Calculated properties

Crystal  Space group  System  Method  Surface energy γ of the (100) face with its energetically favored termination [J/m^2]
cubic Co₂₁Sn₂B₆  Fm3̄m  face: (1 0 0)  DFT-r2SCAN  1.65